Within r2SCAN, a dilute P impurity in Ni2B in I4/mcm, no. 140 (remark: it replaces B) is found to have a solution energy at the solubility limit of 0.84 eV and a solute relaxation volume of 6.6 Å³ per solute atom.

A dilute Ta impurity in Rh3LaSi2 in Imma, no. 74 was studied in r2SCAN (remark: it replaces Si), where its solution energy at the solubility limit equals 1.00 eV and its solute relaxation volume equals 9.0 Å³ per solute atom.

Within r2SCAN, a dilute La impurity in L12 Al3Ti (remark: it replaces Ti) is found to have a solution energy at the solubility limit of 1.64 eV and a solute relaxation volume of 21.3 Å³ per solute atom.

Within r2SCAN, a dilute Ba impurity in RhTaGe in Pnma, no. 62 (remark: it replaces Ta) is found to have a solution energy at the solubility limit of 5.05 eV and a solute relaxation volume of 17.8 Å³ per solute atom.

Within r2SCAN, a dilute Mo solute in Hf2Ga3 in Fdd2 (remark: it replaces Hf) is found to have a solution energy at the solubility limit of 0.34 eV and a solute relaxation volume of -7.5 Å³ per solute atom.

Within r2SCAN, a dilute Mn impurity in TaAs in I41md, no. 109 (remark: it replaces Ta) is found to have a solution energy at the solubility limit of 1.23 eV, a solute relaxation volume of 0.2 Å³ per solute atom and an impurity magnetic moment of 3.6 μB.

A dilute P solute in FeNi8 in I4/mmm was studied in r2SCAN (remark: it replaces Fe), where its solution energy at the solubility limit equals 0.87 eV and its solute relaxation volume equals -1.7 Å³ per solute atom.

A dilute Ga impurity in C40 VSi2 was studied in r2SCAN (remark: it replaces Si), where its solution energy at the solubility limit equals 0.41 eV and its solute relaxation volume equals 3.1 Å³ per solute atom.

A dilute Nb solute in Ti2AlC MAX phase in P63/mmc was studied in r2SCAN (remark: it replaces Ti), where its solution energy at the solubility limit equals 0.05 eV and its solute relaxation volume equals 0.0 Å³ per solute atom.

Within r2SCAN, a dilute In impurity in NiSi in Pmmn, no. 59 (remark: it replaces Si) is found to have a solution energy at the solubility limit of 1.40 eV and a solute relaxation volume of 9.6 Å³ per solute atom.

A dilute Al impurity in GaAu3Ca in Pa-3, no. 205 was studied in r2SCAN (remark: it replaces Ga), where its solution energy at the solubility limit equals 0.03 eV and its solute relaxation volume equals -1.4 Å³ per solute atom.

The dilute O_N defect in MoTaN in P4/nmm, no. 129 was studied in r2SCAN, where its solution energy at the solubility limit equals 1.10 eV and its solute relaxation volume equals 0.8 Å³ per solute atom.

Within r2SCAN, a dilute In solute in BaNb7O9 in P4/mmm (remark: it replaces Ba) is found to have a solution energy at the solubility limit of 1.72 eV and a solute relaxation volume of -0.5 Å³ per solute atom.

The dilute Nb_Ta defect in θ-TaN in P-6m2, no. 187 was studied in r2SCAN, where its solution energy at the solubility limit equals 0.12 eV and its solute relaxation volume equals 0.2 Å³ per solute atom.

A dilute Si impurity in Mn2VTi in P4/mmm, no. 123 was studied in r2SCAN (remark: it replaces V), where its solution energy at the solubility limit equals 0.67 eV, its solute relaxation volume equals -3.3 Å³ per solute atom and its impurity magnetic moment equals -0.1 μB.

Within r2SCAN, a dilute P impurity in TaSiAs in P4/nmm, no. 129 (remark: it replaces As) is found to have a solution energy at the solubility limit of 0.17 eV and a solute relaxation volume of -3.1 Å³ per solute atom.

A dilute Si impurity in Zn4Pd13La6 in Im-3m, no. 229 was studied in r2SCAN (remark: it replaces Zn), where its solution energy at the solubility limit equals 0.39 eV and its solute relaxation volume equals -2.6 Å³ per solute atom.

A dilute Ag solute in Pd3Si in Pnma was studied in r2SCAN (remark: it replaces Pd), where its solution energy at the solubility limit equals 0.49 eV and its solute relaxation volume equals 2.7 Å³ per solute atom.

A dilute Ga impurity in NiGe2 in Cmce, no. 64 was studied in r2SCAN (remark: it replaces Ge), where its solution energy at the solubility limit equals -0.22 eV and its solute relaxation volume equals -1.9 Å³ per solute atom.

A dilute Cu impurity in GaTa3C2 in P63/mmc, no. 194 was studied in r2SCAN (remark: it replaces Ga), where its solution energy at the solubility limit equals 0.76 eV and its solute relaxation volume equals 0.0 Å³ per solute atom.

Within r²SCAN+rVV10, a dilute Si impurity in 1T-VSe2 (remark: it replaces V) is found to have a solution energy at the solubility limit of 0.36 eV and a solute relaxation volume of 2.4 Å³ per solute atom.

A dilute Fe solute in Eu2Mn5Al12 in R-3m was studied in r2SCAN (remark: it replaces Mn), where its solution energy at the solubility limit equals 0.23 eV, its solute relaxation volume equals -3.3 Å³ per solute atom and its impurity magnetic moment equals 2.0 μB.

A dilute Zn solute in C49 TiSi2 in Cmcm was studied in r2SCAN (remark: it replaces Si), where its solution energy at the solubility limit equals 0.01 eV and its solute relaxation volume equals 0.7 Å³ per solute atom.

Within r2SCAN, a dilute Sn impurity in Sc5Ge4 in Pnma, no. 62 (remark: it replaces Ge) is found to have a solution energy at the solubility limit of 0.19 eV and a solute relaxation volume of 7.7 Å³ per solute atom.

Within r2SCAN, a dilute Sn impurity in Nb4CrS8 in P63/mmc, no. 194 (remark: it replaces Cr) is found to have a solution energy at the solubility limit of 0.97 eV and a solute relaxation volume of 13.0 Å³ per solute atom.

A dilute Al impurity in Ti3SiN in Cmcm, no. 63 was studied in r2SCAN (remark: it replaces Si), where its solution energy at the solubility limit equals 0.12 eV and its solute relaxation volume equals 3.2 Å³ per solute atom.

A dilute Cu impurity in C14 Laves phase Fe2Ta was studied in r2SCAN (remark: it replaces Fe), where its solution energy at the solubility limit equals 0.51 eV and its solute relaxation volume equals -1.5 Å³ per solute atom.

A dilute Al solute in Ti7NbN8 in Fm-3m was studied in r2SCAN (remark: it replaces Nb), where its solution energy at the solubility limit equals 0.45 eV and its solute relaxation volume equals -4.7 Å³ per solute atom.

A dilute Mn solute in NbRuP in Pnma was studied in r2SCAN (remark: it replaces Nb), where its solution energy at the solubility limit equals 0.33 eV, its solute relaxation volume equals -1.3 Å³ per solute atom and its impurity magnetic moment equals 3.7 μB.

Within r2SCAN, a dilute Sn impurity in L12 Pt3Ni in Pm-3m, no. 221 (remark: it replaces Ni) is found to have a solution energy at the solubility limit of 0.50 eV and a solute relaxation volume of 8.4 Å³ per solute atom.

Within r2SCAN, a dilute Mn impurity in Ru7Ta in P-6m2, no. 187 (remark: it replaces Ta) is found to have a solution energy at the solubility limit of 0.38 eV, a solute relaxation volume of -4.7 Å³ per solute atom and an impurity magnetic moment of 3.0 μB.

Within r2SCAN, a dilute Cu impurity in SnZrTe in P4/nmm, no. 129 (remark: it replaces Sn) is found to have a solution energy at the solubility limit of 0.21 eV and a solute relaxation volume of -14.4 Å³ per solute atom.